Calculated properties

- the reaction H2* + F* → HF* + H* on Si/Ti-terminated Ti5Si3(0001): rev-vdW-DF2 (remark: this method missed its lab check; the program warned about an electronic state; a much lower path may exist) E_TS − E_IS, with the reactants adsorbed separately as the initial state 2.81 eV
- Σ59 (7-13)[11-2] symmetric tilt grain boundary in fcc Ir: PBEsol + Landauer transport (remark: the same calculation in r2SCAN missed its lab check) Sharvin-corrected specific resistance 0.609 fΩ m², average electron reflection coefficient 55.6 %, ballistic Landauer conductance per unit area 0.9128 ×10¹⁵ S/m²
- clean Mo(110), reaction MoO2Cl2 → MoO2Cl* + Cl* at a full inhibitor layer of trimethoxy(propyl)silane (bound by Si(nPr)(OMe)3 → SiC5H13O2* + CH2O* + ½ H2; 2.0 per nm²), 1.54 nm² cell: optB88-vdW//r2SCAN+rVV10 (remark: not checked against measurements; the inhibitors move aside, over an unknown barrier; the top may be a constrained point on the way into the layer) ΔE_TS (vs. separated reactants) -0.56 eV
- reaction (SiH3)2O(g) + e⁻ → SiH2(OSiH3)⁻(g) + H(g): PBE0-D3(BJ)//ωB97X-D3(BJ) (remark: not checked against measurements) thermochemical reaction threshold ΔE(0 K) 2.34 eV